Simulation summary

| Formula | System | Method | Remark | Binding energy to a neighbouring Ta vacancy (positive if they attract) [eV] | Barrier to hop into a neighbouring Ta vacancy [eV] | Activation energy of the vacancy hop relative to Ta's own (barrier difference less binding) [eV] |
|---|---|---|---|---|---|---|
| substitutional W on the Ta site in amorphous Ta₂N | averaged over the different sites | PBEsol on r2SCAN geometries | not checked against measurements; a learned potential made the glass; sites were chosen for an easy hop of the host's atom | -0.18 | 0.60 | 0.09 |
| Al on Ta's site in amorphous Ta2N | mean over sites | PBEsol on r2SCAN geometries | not checked against measurements; a learned potential made the glass; sites were chosen for an easy hop of the host's atom | 0.08 | 0.32 | -0.52 |